compound & space group & system & method & remark & result \\
\hline
Hg3STe2 & P3m1, No. 156 & - & DFT (PBEsol) & - & density 7.806 g/cm³; mean distance to the nearest neighbour 2.686 Å; lattice constant a 4.461 Å; lattice constant c 21.95 Å; mean distance from the Hg site to its 4 nearest neighbours 2.740 Å \\
AgTeS2 & Pmn2_1, No. 31 & +1% biaxial strain parallel to (010) & hybrid DFT (HSE06) & - & calculated band gap 0.00 eV \\
Co4NiVS8 & R3m, No. 160 & +3% biaxial strain parallel to (0001) & DFT (r2SCAN) & - & lattice constant a 6.999 Å; lattice constant c 15.46 Å; density 4.572 g/cm³; mean distance to the nearest neighbour 2.231 Å; shortest distance from Ni to its first shell of neighbours 2.149 Å; longest distance from Ni to its first shell of neighbours 2.176 Å \\
Ag6Co & R-3 & - & PBEsol+SOC & - & density of states within about 0.2 eV of the Fermi level 0.671 states/eV per atom; largest spin moment on one atom 1.780 μB; largest orbital moment on one atom, in size 0.179 μB \\
ScHfAu4 & C2/m, No. 12 & sheared by +3% between the [001] and [010] axes & PET-OMat-S (machine-learned potential) & - & energy relative to the unstrained cell 4.663 meV/atom; shear stress 2.666 GPa \\
SrCu3Ge4O12 & Im-3, No. 204 & - & revTPSS & doubtful & mean electron effective mass 4.49 electron masses \\
Ba3CaLa2N4 & Pm, No. 6 & at a pressure of 4.5 GPa & DFT (PBEsol) & - & density of states within about 0.2 eV of the Fermi level 0.332 states/eV per atom \\
Sc2FeGaC & P4/mmm, No. 123 & - & DFT (r2SCAN) & - & lattice constant a 4.532 Å; lattice constant c 3.625 Å; density 5.074 g/cm³; mean distance to the nearest neighbour 2.212 Å \\
YPtSiGe & Cmcm, No. 63 & - & DFT (PBEsol) & - & density of states within about 0.4 eV of the Fermi level 0.299 states/eV per atom; energy relative to the C2/m order -51.19 meV/atom \\
Fe5Sn2Si & Cmmm, No. 65 & under uniaxial strain of +1.5% in the [010] direction & DFT (PBEsol) & not the ground state & volume 12.6 Å³ per atom \\
As2SO2 & C2, No. 5 & +3% biaxial strain parallel to (001) & rev-vdW-DF2 & - & volume 20.0 Å³ per atom \\
VIr3 & Pm-3m, No. 221 & at a pressure of 2 GPa & SCAN & - & calculated band gap 0.00 eV \\